Simulation summary

Task: estimate the r2SCAN result for Y₃Co₈Sn₄ (space group P6₃mc, #186).
Answer: cell volume per atom 17.1 Å³ per atom

Task: estimate the r2SCAN result for orthorhombic MnNiSi.
Answer: middle principal plasma frequency normalised by the highest 0.92, integrated solar absorptance A_sol of an optically flat surface 45 %, light transmittance τv of a layer of thickness 10 nm under daylight illumination 23.2 %, Q_LSP (−ε′/ε″) at 555 nm 0.00, reflectance R at λ = 555 nm 52 % and polarised reflectance contrast ΔR at 555 nm 10 points

Q: What does r2SCAN give for Ca₂FeNbO₆ (space group P2₁/c, #14)?
A: The minimum zone-centre optical phonon frequency over the two magnetic orderings is 105 cm⁻¹ and the spin-phonon shift Δωs-ph at q = 0 is 3 cm⁻¹.

Q: What does r²SCAN+rVV10 give for In₅Bi₃ (space group I4/mcm, #140)?
A: The theoretical density is 8.85 g/cm³, the E_hull (compound itself excluded from the hull) is 54 meV per atom, the cohesive energy is 2.58 eV/atom and the DOS(EF) is 0.49 per eV per atom.

Task: estimate the r²SCAN+rVV10 result for a (110)-oriented surface of TiV₂O₄ (space group Fd3̄m, #227) (remark: may be polar).
Answer: surface energy γ 2.06 J/m²

Q: What does r²SCAN+rVV10 give for a (0001)-oriented surface of YZnSn (space group P6₃/mmc, #194)?
A: The surface energy γ is 1.45 J/m².

Q: What does r2SCAN give for Sr₄SeS₃ (space group C2/m, #12)?
A: The r2SCAN high-frequency relative permittivity is 4.38.

Task: estimate the r²SCANh result for BeCdSi₂P₄ (space group I4̄, #82).
Answer: computed Eg 2.12 eV